DFT results

compound  symmetry  theory  result
monoclinic C2H7N4O5PZn  P2_1/c, No. 14  r2SCAN+rVV10  C46 4.7 GPa
triclinic Ni2Co13  P-1, No. 2  DFT (r2SCAN)  C11 332 GPa; C12 129 GPa; C13 160 GPa; C22 410 GPa; C23 77.9 GPa; C33 375 GPa
tetragonal AuNi2Ta  I-4m2, No. 119  DFT (r2SCAN)  C11 263 GPa; C12 231 GPa; C13 182 GPa; C33 327 GPa; C44 96.8 GPa; C66 96.7 GPa
rhombohedral PdK2Te3O12  R-3m, No. 166  DFT (r2SCAN)  C11 252 GPa; C12 65.8 GPa; C13 59.2 GPa; C33 181 GPa; C44 79.0 GPa; C14 13.3 GPa